First-principles data

## NaNbO3 in R3c
LAK results
remark: doubtful: it includes the strain energy of another functional's geometry
energy relative to the Pm-3m phase: -56.24 meV per atom

## VW2CN2 in Cm, +3% biaxial strain in the (010) plane, other dimensions held
r2SCAN results
density of electronic states g(E) within roughly 0.2 eV on either side of the Fermi level: 0.362 states/eV per atom

## HfWO5 in I4mm
PBE results
remark: doubtful
hole effective mass mh* harmonically averaged over directions: 1.630 mₑ

## MgCd3Zn4O8 in P3m1, +1% biaxial strain in the (0001) plane
PBEsol results
out-of-plane strain ε⊥ for the (0001) orientation: -1.071 %

## FeRhAl2 in Fm-3m
PBE results
incompressibility: 190 GPa

## Al3P2As in Imm2
PBEsol results
average volume per atom: 21.2 A^3/atom

## Ni2AgSn in Fm-3m, +1.2% biaxial strain in the (110) plane
PBEsol results
theoretical density: 10.00 g/cm³
mean nearest-neighbor separation: 2.624 angstrom
shortest bond length from Ag to its first coordination sphere: 2.633 angstrom
maximum distance from Ag to its first-shell neighbors: 2.662 angstrom
out-of-plane strain ε⊥ for the (110) orientation: -1.118 %

## Sc2YAlN4 in C2/m
PBE results
⟨d⟩ from the Y site to its 6 NNs: 2.338 angstrom

## LiScO2 in I41/amd
SevenNet-0+D3(BJ) (machine-learned potential) results
average volume per atom: 10.0 A^3/atom

## BaAlSiH in P3m1, +1% biaxial strain in the (10-10) plane
GW (G₀W₀@PBE) results
remark: doubtful: the step to a band edge, which was taken from another method's bands, may not hold here
calculated smallest direct gap: 1.568 eV

## Ga2TeSe, 2D slab
PBEsol results
remark: doubtful
EA: 4.17 eV

## PtPdGeSi in Pm, +1% biaxial strain in the (010) plane
PBEsol results
a: 5.732 angstrom
lattice constant b: 3.520 angstrom
lattice parameter c: 6.131 angstrom
theoretical density: 10.80 g/cm³
mean nearest-neighbor separation: 2.465 angstrom
shortest bond length from Pd to its first coordination sphere: 2.445 angstrom

## zinc blende AlP in F-43m, on the lattice of GaP
PW91 results
arithmetic mean of the Voigt and Reuss shear moduli: 47.07 GPa
polycrystalline Young's modulus (Hill): 117.4 GPa
C11: 120.9 GPa
C12: 55.51 GPa
C44: 60.11 GPa

## SrPbTa2O6 in Fm-3m
PBEsol results
remark: doubtful: it includes the strain energy of another functional's geometry
formation energy from the elements: -2.57 eV per atom

## BAs, 2D slab
HSE06 results
E_vac − E_VBM: 5.17 eV

## ZrTaSi in Pnma
SCAN results
density of electronic states g(E) within roughly 0.4 eV on either side of the Fermi level: 0.506 states/eV per atom